Crystal & Case & Functional & Remark & Equilibrium charge state for EF = E_VBM of a-ZrO2 [e] & Stable charge state with the Fermi level at the conduction band minimum of a-ZrO2 [e] \\
\hline
extra H atom at an interstitial site near the amorphous ZrO2/amorphous Al2O3 interface & 0.6 Å into the amorphous Al2O3 from interface 1, bonded to 1 O at charge +1, bonded to 1 Al + 1 Zr at charge -1 & TASK & one site in one model; shallow levels aren't counted & 1 & -1 \\